| compound | space group | system | functional | remark | result |
|---|---|---|---|---|---|
| tetragonal PtPd$_6$Ag | P4/mmm, No. 123 | Cu$_\text{Pt}$, 1 of 4 replaced | SOGGA11 | doubtful: it includes the strain energy of another functional's geometry | substitution energy -0.31 eV |
| SrIrRh2Ga4 | R-3m | neutral Ir vacancy, 32-atom cell, from the pure elements | r²SCAN+D3(BJ)+SOC | doubtful: it includes the strain energy of another functional's geometry | energy of formation 0.68 eV |
| orthorhombic V$_2$FeCoPtNi$_3$ | Imm2, No. 44 | - | DFT-r2SCAN | - | DOS near E$_F$ (about ±0.4 eV) 0.733 states/eV per atom; DOS spin polarization near E$_F$ -7.88 %; highest spin magnetic moment among all atomic sites 3.140 μB; enthalpy of mixing ΔH$_{mix}$ from the I4mm end members V$_2$Fe$_2$PtNi$_3$ and V$_2$Co$_2$PtNi$_3$ -24.45 meV atom⁻¹ |
| CdSnPSb | I212121 | Fe substituting for Sn, 1 in 8 | DFT-PBEsol | doubtful | substitution energy 1.12 eV |
| monoclinic AgGeSiP$_3$ | Cm, No. 8 | - | DFT-PBEsol | - | formation energy from the elements -0.07 eV/atom |
| CaAuBi | F-43m | (110) surface, 19.4 Å film | r²SCAN+SOC | - | surface formation energy 0.70 J m-2 |
| trigonal Ni$_6$AuAg$_3$In$_2$ | P3m1, No. 156 | - | PET-OMat-S (machine-learned potential) | - | isotropic shear modulus μ (Hill approximation) 32.63 GPa; VRH Young's modulus 88.99 GPa; elastic stiffness coefficient c$_{11}$ 147.9 GPa; elastic stiffness coefficient c$_{12}$ 81.00 GPa; elastic stiffness coefficient c$_{13}$ 85.93 GPa; elastic stiffness coefficient c$_{33}$ 185.1 GPa |
| monoclinic Pd$_8$PtTe$_6$ | Cm, No. 8 | near pair | optB86b-vdW | doubtful: it includes the strain energy of another functional's geometry | pairwise interaction energy ΔE$_{int}$ (positive = repulsive) 0.105 eV |
| Cd3Hg2S3Se2 | C2 | - | DFT-PBEsol | without LO-TO splitting | highest-frequency Γ mode without LO–TO splitting 280 cm-1 |
| tetragonal La$_2$Ir$_4$GaSi$_3$ | P$\bar{4}$m2, No. 115 | Ga$_\text{Si}$ (q = 0) (5-fold site), 30-site supercell | DFT-PBEsol | - | DOS near E$_F$ (about ±0.4 eV) 0.551 states/eV per atom |
| tetragonal V$_2$Pt$_3$Zn (110) surface | P4/mmm, No. 123 | thickness t = 5.8 Å | DFT-PBEsol | - | DOS near E$_F$ (about ±0.2 eV) 0.864 states/eV per atom |
| tetragonal Ta$_4$RhSn | I422, No. 97 | - | DFT-PBEsol | - | DOS near E$_F$ (about ±0.4 eV) 0.854 states/eV per atom |